DFT results

[harmonic transition-state theory on optB88-vdW//rev-vdW-DF2] the reaction RhCp(CO)2* → RhCp(CO)* + CO* on Rh(211) precovered with 1.7 (Cp) per nm², 1.78 nm² cell (remark: the same calculation in rev-vdW-DF2 missed its lab check on clean surfaces' barriers; the layer rearranges into a higher form than its reference, and a lower one may exist; an adsorbate's ring lies on the surface, and has nearly left its metal; the search may have missed a lower arrangement of the layer; may be too fast, as any rise to the separated fragments isn't counted): decadic logarithm of the forward rate coefficient in s⁻¹ at 200 °C = 11.0, decadic logarithm of the forward rate coefficient in s⁻¹ at 300 °C = 11.4, decadic logarithm of the forward rate coefficient in s⁻¹ at 400 °C = 11.6
[harmonic transition-state theory on rev-vdW-DF2] reaction Mo(PhEt)2* → Mo(cyclo[C(CHCH3)CHCHCHCHCH])(PhEt)* + H* on Mo(321) precovered with 7.8 H per nm², 1.67 nm² cell, PhEt: ethylbenzene (remark: this method missed its lab check on clean surfaces' barriers; an adsorbate's ring lies on the surface, and has nearly left its metal; may be too fast, as any rise to the separated fragments isn't counted): decadic logarithm of the forward rate coefficient in s⁻¹ at 200 °C = 8.0, decadic logarithm of the forward rate coefficient in s⁻¹ at 300 °C = 8.8, decadic logarithm of the forward rate coefficient in s⁻¹ at 400 °C = 9.3
[harmonic transition-state theory on RPBE//rev-vdW-DF2] the reaction CH3C(O)2CHC(CH)O* → CH3C(O)2CHC(C)O* + H* on Ir(100): decadic logarithm of the forward rate coefficient in s⁻¹ at 200 °C = 4.8, decadic logarithm of the forward rate coefficient in s⁻¹ at 300 °C = 6.3, decadic logarithm of the forward rate coefficient in s⁻¹ at 400 °C = 7.4, log10 of the reverse reaction rate per site in s⁻¹ at unit coverages and 300 °C = 2.8
[harmonic transition-state theory on optB88-vdW//rev-vdW-DF2] the reaction SiF2I2* → SiFI2* + F* on Ni/Si-terminated NiSi(010) (axes b < a < c) (remark: the same calculation in rev-vdW-DF2 missed its lab check on barriers; the path may rise further; only an estimate, as no saddle converged): decadic logarithm of the forward rate coefficient in s⁻¹ at 200 °C = 10.1, decadic logarithm of the forward rate coefficient in s⁻¹ at 300 °C = 10.4, decadic logarithm of the forward rate coefficient in s⁻¹ at 400 °C = 10.7, log10 of the reverse reaction rate per site in s⁻¹ at unit coverages and 300 °C = -0.2, log10 γ at 300 °C, γ = reaction probability per gas-surface collision = -0.9
[harmonic transition-state theory on rev-vdW-DF2] dissociation of adsorbed AlH2(CH3) into adsorbed AlH2 and CH3 on the Al-terminated NiAl(100) surface (remark: this method missed its lab check on barriers; no saddle was found on the path): decadic logarithm of the forward rate coefficient in s⁻¹ at 200 °C = 6.1, decadic logarithm of the forward rate coefficient in s⁻¹ at 300 °C = 7.3, decadic logarithm of the forward rate coefficient in s⁻¹ at 400 °C = 8.2, log10 of the reverse reaction rate per site in s⁻¹ at unit coverages and 300 °C = 6.4, log10 γ at 300 °C, γ = reaction probability per gas-surface collision = 0.0
[harmonic transition-state theory on RPBE//rev-vdW-DF2] bond cleavage in CH3CH(CH3)OH* to yield CH3CH(CH3)O* and H* on Ru(0001) with an acetylacetonate adlayer of 2.5 ligands nm⁻², 1.59 nm² cell, acac: acetylacetonate (remark: the barrier may be too high, as the path starts above the reactants' lowest state; may be too fast, as any rise to the separated fragments isn't counted; the reactant is unbound in this method, so this means little): decadic logarithm of the forward rate coefficient in s⁻¹ at 200 °C = 4.1, decadic logarithm of the forward rate coefficient in s⁻¹ at 300 °C = 5.8, decadic logarithm of the forward rate coefficient in s⁻¹ at 400 °C = 6.9
[harmonic transition-state theory on r2SCAN+rVV10//rev-vdW-DF2] the reaction NiCl2* + Al* → AlCl* + NiCl* on Al-terminated Ni2Al3(10-11) (remark: the same calculation in rev-vdW-DF2 missed its lab check on barriers; the saddle is only one stage's, and another may be higher; DFT didn't follow the whole path): log10 of the site-normalized forward rate constant in s⁻¹ at unit coverages, 200 °C = 2.8, log10 of the site-normalized forward rate constant in s⁻¹ at unit coverages, 300 °C = 4.5, log10 of the site-normalized forward rate constant in s⁻¹ at unit coverages, 400 °C = 5.8, log10 of the reverse reaction rate per site in s⁻¹ at unit coverages and 300 °C = 5.8
[harmonic transition-state theory on rev-vdW-DF2] reaction Co(acac)3* → Co(acac)2* + acac* on Si-terminated CoSi2(111) precovered with 5.4 Cl per nm², 1.49 nm² cell, acac: acetylacetonate (remark: this method missed its lab check on clean surfaces' barriers; the barrier may be far too high, as the path may not begin at the reactant's lowest pose; a lower path may have been missed; DFT didn't follow the whole path; may be too fast, as any rise to the separated fragments isn't counted): decadic logarithm of the forward rate coefficient in s⁻¹ at 200 °C = 4.6, decadic logarithm of the forward rate coefficient in s⁻¹ at 300 °C = 6.2, decadic logarithm of the forward rate coefficient in s⁻¹ at 400 °C = 7.4, log10 of the reactive sticking coefficient at 300 °C, neglecting site blocking by the layer = -6.4